Computed values

r2SCAN+rVV10//rev-vdW-DF2 gives the reaction Co(iPr-amd)2* → Co(iPr-amd)* + iPr-amd* on Si-terminated CoSi2(111) precovered with 6.1 Co per nm² (1.49 nm² cell, iPr-amd: N,N'-diisopropylacetamidinate) (remark: the same calculation in rev-vdW-DF2 missed its lab check on clean surfaces' barriers; the program warned about an electronic state; DFT didn't follow the whole path; may be bound too weakly, as this method favours another spin; the top lies below the separated reactants or products) a forward barrier E_a,fwd, referenced to the adsorbed reactant of -0.40 eV.

DD-PBE0 on HSE06 geometries predicts that a defect pair of a substitutional Sc impurity at the Si site and a substitutional Mg impurity at the Si site in 4H-silicon carbide (4H polytype, charge 0, spin 3/2, on the hexagonal site of Si and the quasi-cubic site of Si, about Cs symmetry, nucleus: Sc with 4 C at 2.10 to 2.15 Å, part of the defect, 2.1 Å from the atom with the most spin) (remark: transition-metal guests' couplings missed their lab check; the ground state is unsure) has a ⁴⁵Sc isotropic hfc constant of 7.14 MHz and an anisotropic hyperfine constant b of ⁴⁵Sc (A∥ = a + 2b) of 7.59 MHz.